Computed values

HSE06 predicts that CuInAl<sub>4</sub>O<sub>8</sub> (F-43m) has a calculated energy separation between the highest filled and lowest empty states of 1.626 eV.